First-principles data

La₂Ag₂O₂TeSe (space group P4mm, tetragonal), Va_Se center by hybrid DFT (HSE06) => trap level E_t − E_v (2+/+) 0.33 eV, trap depth E_c − E_t (2+/+) 1.71 eV, trap level E_t − E_v (+/0) 0.43 eV, trap depth E_c − E_t (+/0) 1.62 eV